Computed values

We ran rev-vdW-DF2 on the band of the antisymmetric C-H stretch of CH3 bonded to C (4 modes per cell) at the reacting site after the step O-SiMe3* + AlMe2(OiPr) → O-AlMe(OiPr)* + SiMe4 (earlier: SiMe3(NMe2) binds at O-H and loses NMe2 as HNMe2) on Q³ α-cristobalite SiO₂(101) surface (4.9 SiOH nm⁻²) (cell covering 1.6 square nanometres) (remark: the product may have lower forms) and found that its mean bond distance of the stretching bonds is 1.102 angstrom.